Calculated properties

β1-NiZn in P4/mmm by r2SCAN-L → E<sub>form</sub> -0.2 eV per atom
NiGa2 in Cmcm by r2SCAN → E<sub>form</sub> -0.2 eV per atom
Cu<sub>3</sub>GaS<sub>4</sub> in P3m1 by r2SCAN → E<sub>form</sub> -0.4 eV per atom
Li5Te4F in I-4 by r2SCAN+rVV10 → E<sub>form</sub> -1.2 eV per atom
Cs<sub>2</sub>PbGe in I-4c2 by r2SCAN → E<sub>form</sub> -0.3 eV per atom
SrBi2O6 in P-31m by r2SCANh → E<sub>form</sub> -1.5 eV per atom
ordered In<sub>0.5</sub>Ga<sub>0.5</sub>S in P2/m by r2SCAN+rVV10 → E<sub>form</sub> -0.7 eV per atom
BeNH in Pmn21 by r2SCAN+rVV10 → E<sub>form</sub> -0.8 eV per atom